DFT results

Within r²SCAN, WC-type molybdenum monophosphide (ε_biax = -3% in the (11-20) plane) is found to have a strain normal to the (11-20) plane of 2.667 %.
orthorhombic Al2S2Se in Immm was studied in rev-vdW-DF2, where its calculated smallest direct gap equals 1.131 eV.